With r²SCAN, we obtain for nitrogen segregated at the Cu(001)∥TiN(001) coincidence interface (substituting for Cu 1.6 Å from the interface plane, one solute atom per 0.83 nm², matched at 13:9 surface cells, rotated by 33.7°, TiN strained by 1.5% and 1.5%) (remark: not checked against measurements; an idealized interface, with no sites tried inside the TiN) a segregation energy from an interstitial site in bulk Cu (negative if bound) of -1.25 eV.
With r²SCAN, we obtain for a Si dangling bond (backed by three Si, a centre of the Pb family) near the interface of SiO2/Si0.75Ge0.25(110) strained to Si (0.9 Å into the Si0.75Ge0.25 from interface 1, total charge 0, reaction: Si-H + HF → Si-F + H2) (remark: one path at one site in one model; not checked against measurements) a forward barrier of 1.62 eV, a reverse barrier of 2.16 eV and a reaction energy (final less initial state) of -0.54 eV.
With r2SCAN + harmonic transition-state theory, we obtain for a near-interface O vacancy in interface model 3 of SiO2 on Si(001) (0.1 Å into the amorphous SiO2 from interface 1, total charge 0, reaction: Si-Si + NH3 → Si-NH2 + H-Si) (remark: one path at one site in one model; the bonds that change differ from those named; only H's modes are counted, with one too many at the saddle; no tunnelling; not checked against measurements) a kinetic isotope effect on the forward rate, hydrogen over deuterium (at 125 °C) of 1.6, a kinetic isotope effect on the forward rate, hydrogen over deuterium (at 400 °C) of 1.3, a kinetic isotope effect on the reverse rate, hydrogen over deuterium (at 125 °C) of 0.5 and a kinetic isotope effect on the reverse rate, hydrogen over deuterium (at 400 °C) of 0.7.
With HSE06 on r2SCAN geometries, we obtain for an O atom (bonded to 3 In and 1 Zn at 1.99 to 2.21 Å) in amorphous In-Zn oxide (In:Zn = 2:1) (defect-free, quenched sample 6) (remark: such values missed their lab check; a learned potential made the glass) a quadrupole coupling C_Q of ¹⁷O of -3.22 MHz.
Calculations on an orthorhombic (Pca2_1) HfO2(001) ferroelectric capacitor with N-terminated NbN(111) electrodes at zero bias (8 cation planes thick, rock-salt NbN strained to fit the film, abrupt single-domain model, polarization counted from cubic fluorite) with r2SCAN+rVV10 (remark: this method missed its lab check; an electrode reconstructed; includes any change in the interface's bonding) yield a change in the electron barrier on polarization switching (pointing away from the electrode minus toward it) of -1.46 eV and an effective screening length of -0.093 Å.
With HSE06 on r2SCAN geometries, we obtain for zinc-blende SiC (3C, F-43m) with 3.12% Be substitution on the Si sublattice (1.5×10²¹ dopants/cm³) (periodic array of neutral dopants, at the undoped r2SCAN lattice, site symmetry 3m, no spin-orbit coupling) (remark: not checked against measurements; another form is close in energy, and other methods may prefer it; its carriers are neither clearly free nor bound) a shift of the conduction band edge on doping (aligned at the host's cores) of 0.138 eV, a spectral weight kept by the conduction band edge of 99 % and a share of the conduction band edge on Be of 0.7 %.
With HISS, we obtain for a nearest-neighbor Va_O–Be_Ga pair in beta-gallia (on the Ga site with 4 O neighbours at a mean 1.84 Å and the O site with 3 Ga neighbours at a mean 1.91 Å, net spin 1 μB at charge 0 and 0 μB at charge -1, in a metastable form at charge -1) (remark: one charge is never the lowest (negative U); from an extrapolated curve; such values missed their lab check) a relaxation energy (charge -1, from the geometry of charge 0) of 1.57 eV and a Huang Rhys factor (charge -1, from the geometry of charge 0) of 57.
With LDA, we obtain for t-HfO2 (P42/nmc) co-doped on the anion sublattice with 3.12% N and 3.12% F (stress-free, Hf32O60N2F2 cell) (remark: the same calculation in r2SCAN+rVV10 missed its lab check; the tetragonal cell is distorted, and is tetragonal only on average) an energy relative to the polar Pca21 phase of 57.4 meV per formula unit.